Calculated properties

Within B3LYP-D4/C-PCM, the aqueous cleavage of the Sn-O bond of Sn(OH)3-OZn(OH)(H2O)2 (a cluster model of an oxide of In, Ga, Zn or Sn, such as IGZO or ITO) by H3PO4 (3 further explicit waters, etchant at 1 mol/L, a path on which the metal first binds the new group) (remark: this method missed its lab check; the metal has fewer neighbors than in many solids, so may react far more easily than its film; the metal may hold too few waters; ωB97M-V's barriers on metals are below measured ones; forms with a further bridge, which can be much lower, were left out) is found to have a free energy difference at 25 °C between the two points that fix the ωB97M-V barrier (upper minus lower) of 42.3 kJ mol⁻¹.
Within DFT-r2SCAN, a C dangling bond (backed by three C, a C on a Si site of the top layer) with N in place of the C near the interface of SiO2 on the polar faces of 4H-SiC (model 4) (1.1 Å from the SiO2/4H-SiC(0001) Si-face interface (interface 1), on the 4H-SiC side) (remark: one site in one model; not checked against measurements) is found to have a passivation reaction energy (negative if exothermic) exchanging atoms with N2 molecules and graphite (Fermi level at mid-gap of 4H-SiC) of 0.52 eV.